First-principles data

HfZr3O8 in Amm2, -3% biaxial strain in the (001) plane, other dimensions held by vdW-DF-cx (remark: doubtful) → hole mass (harmonic mean over directions) 1.181 m_e
Cu2ScN2I in I-4m2 by DFT (PBEsol) → volume 14 Å³/atom
silicon carbide in P3m1 by GFN1-xTB (tight binding) → bulk modulus 201 GPa; vs measured: SiC (phase not stated): bulk modulus 220 GPa (approximate)
antiperovskite Fe3RhN in Pm-3m by r2SCAN meta-GGA → density of states within about 0.2 eV of the Fermi level 0.649 states/eV per atom, spin polarisation near the Fermi level -76.90 %, largest spin moment on one atom 2.915 μB
Ni3Au2Cd3 in Pmmm, +1.6% biaxial strain in the (001) plane by DFT (PBE) (remark: without LO-TO splitting) → highest zone-center phonon frequency 184 cm-1
SnZnO2 in P4/nmm by PBE0@PBE → computed band gap 2.6 eV
ordered Hf0.5Zr0.25Ti0.25O2 in C222 by DFT (PBEsol) → lattice constant a 5.557 Å, lattice constant b 10.35 Å, lattice constant c 5.566 Å, density 6.477 g/cm³, mean distance to the nearest neighbour 2.003 Å, shortest distance from Ti to its first shell of neighbours 1.952 Å
Pb2ZnSSe2 in I-4m2, with the lattice vectors of Cd2ZnSSe2 by r2SCAN meta-GGA (remark: doubtful) → hole mass (harmonic mean over directions) 0.523 m_e
silver(I) nitrate in R3m by r2SCAN meta-GGA → lattice constant a 5.089 Å, lattice constant c 8.119 Å, density 4.647 g/cm³, mean distance to the nearest neighbour 1.533 Å; vs measured: AgNO3 (Pbca): density 4.352 g/cm³ (292 K)
SnHfSiO6 in P2 by MACE-MPA-0 (machine-learned potential) (remark: without LO-TO splitting) → highest zone-center phonon frequency 957 cm-1
GeSi7 in P-43m by AM05 → computed band gap 0.4 eV
Ga4Sb3Bi in Cm, Cm ordering, 46% unlike pairs by PET-OMat-S+D3(BJ) (machine-learned potential) → volume 30 Å³/atom